{"compound": "NiFe₂Mo", "space_group": "I4̄m2", "method": "r²SCAN", "remark": "metallic, and in good metals electrons carry most of the heat", "bulk over shear modulus": 2.64, "longitudinal sound speed [km/s]": 5.77, "transverse sound speed [km/s]": 2.89, "mean sound speed [km/s]": 3.24, "Debye temperature [K]": 420, "minimum lattice thermal conductivity [W/(m K)]": 1.2}
{"compound": "Cu₂HfY", "space_group": "P4/mmm", "method": "r²SCAN", "remark": "metallic, and in good metals electrons carry most of the heat", "bulk over shear modulus": 2.44, "longitudinal sound speed [km/s]": 4.22, "transverse sound speed [km/s]": 2.17, "mean sound speed [km/s]": 2.43, "Debye temperature [K]": 273, "minimum lattice thermal conductivity [W/(m K)]": 0.68}
{"compound": "Mo₃W", "space_group": "C2/m", "method": "r²SCAN", "remark": "metallic, and in good metals electrons carry most of the heat", "bulk over shear modulus": 2.10, "longitudinal sound speed [km/s]": 6.11, "transverse sound speed [km/s]": 3.30, "mean sound speed [km/s]": 3.68, "Debye temperature [K]": 438, "minimum lattice thermal conductivity [W/(m K)]": 1.1}
{"compound": "Ta₂LaO₅N", "space_group": "P2₁", "method": "r²SCAN", "bulk over shear modulus": 1.96, "longitudinal sound speed [km/s]": 5.97, "transverse sound speed [km/s]": 3.29, "mean sound speed [km/s]": 3.67, "Debye temperature [K]": 463, "minimum lattice thermal conductivity [W/(m K)]": 1.3}
{"compound": "AsOF", "space_group": "Pna21", "method": "r2SCAN+rVV10", "bulk over shear modulus": 1.46, "longitudinal sound speed [km/s]": 2.49, "transverse sound speed [km/s]": 1.49, "mean sound speed [km/s]": 1.65, "Debye temperature [K]": 194, "minimum lattice thermal conductivity [W/(m K)]": 0.48}
{"compound": "Zn₃Pt₁₂Nb", "space_group": "P4/mmm", "method": "r²SCAN", "remark": "metallic, and in good metals electrons carry most of the heat", "bulk over shear modulus": 2.78, "longitudinal sound speed [km/s]": 4.44, "transverse sound speed [km/s]": 2.19, "mean sound speed [km/s]": 2.46, "Debye temperature [K]": 297, "minimum lattice thermal conductivity [W/(m K)]": 0.81}
{"compound": "V₃CrSe₆", "space_group": "P1̄", "method": "r²SCAN", "bulk over shear modulus": 1.69, "longitudinal sound speed [km/s]": 4.47, "transverse sound speed [km/s]": 2.57, "mean sound speed [km/s]": 2.85, "Debye temperature [K]": 311, "minimum lattice thermal conductivity [W/(m K)]": 0.72}
{"compound": "K₇Pt₄(CN)₁₆·6H₂O", "space_group": "P1̄", "method": "r2SCAN+rVV10", "remark": "metallic, and in good metals electrons carry most of the heat", "bulk over shear modulus": 2.38, "longitudinal sound speed [km/s]": 3.45, "transverse sound speed [km/s]": 1.79, "mean sound speed [km/s]": 2.00, "Debye temperature [K]": 246, "minimum lattice thermal conductivity [W/(m K)]": 0.66}
{"compound": "TiRb₂Si₆O₁₅", "space_group": "Cc", "method": "r²SCAN", "bulk over shear modulus": 1.03, "longitudinal sound speed [km/s]": 5.58, "transverse sound speed [km/s]": 3.63, "mean sound speed [km/s]": 3.98, "Debye temperature [K]": 489, "minimum lattice thermal conductivity [W/(m K)]": 1.2}
{"compound": "Zn₄PdRh₃", "space_group": "I4/mmm", "method": "r²SCAN", "remark": "metallic, and in good metals electrons carry most of the heat", "bulk over shear modulus": 2.40, "longitudinal sound speed [km/s]": 5.28, "transverse sound speed [km/s]": 2.73, "mean sound speed [km/s]": 3.06, "Debye temperature [K]": 383, "minimum lattice thermal conductivity [W/(m K)]": 1.1}
{"compound": "C₆H₆N₄O₃Pb", "space_group": "P1̄", "method": "r2SCAN+rVV10", "bulk over shear modulus": 2.17, "longitudinal sound speed [km/s]": 3.53, "transverse sound speed [km/s]": 1.89, "mean sound speed [km/s]": 2.11, "Debye temperature [K]": 289, "minimum lattice thermal conductivity [W/(m K)]": 0.86}
{"compound": "CrMn₂Pb₂O₉", "space_group": "P1̄", "method": "r2SCAN+U", "bulk over shear modulus": 1.99, "longitudinal sound speed [km/s]": 4.17, "transverse sound speed [km/s]": 2.29, "mean sound speed [km/s]": 2.55, "Debye temperature [K]": 322, "minimum lattice thermal conductivity [W/(m K)]": 0.87}
{"compound": "MoCrCa₂O₆", "space_group": "P2₁/c", "method": "r2SCAN+U", "bulk over shear modulus": 1.99, "longitudinal sound speed [km/s]": 8.00, "transverse sound speed [km/s]": 4.39, "mean sound speed [km/s]": 4.90, "Debye temperature [K]": 650, "minimum lattice thermal conductivity [W/(m K)]": 1.9}
{"compound": "AlLaTe₂", "space_group": "Pm", "method": "r2SCAN+rVV10", "bulk over shear modulus": 1.53, "longitudinal sound speed [km/s]": 4.07, "transverse sound speed [km/s]": 2.41, "mean sound speed [km/s]": 2.66, "Debye temperature [K]": 257, "minimum lattice thermal conductivity [W/(m K)]": 0.52}
{"compound": "In₄Pd₂Y₅", "space_group": "Pbam", "method": "r²SCAN", "remark": "metallic, and in good metals electrons carry most of the heat", "bulk over shear modulus": 1.91, "longitudinal sound speed [km/s]": 4.21, "transverse sound speed [km/s]": 2.34, "mean sound speed [km/s]": 2.60, "Debye temperature [K]": 267, "minimum lattice thermal conductivity [W/(m K)]": 0.59}
{"compound": "BiAg₃S₃", "space_group": "R3c", "method": "r²SCAN", "bulk over shear modulus": 3.21, "longitudinal sound speed [km/s]": 2.64, "transverse sound speed [km/s]": 1.24, "mean sound speed [km/s]": 1.39, "Debye temperature [K]": 146, "minimum lattice thermal conductivity [W/(m K)]": 0.35}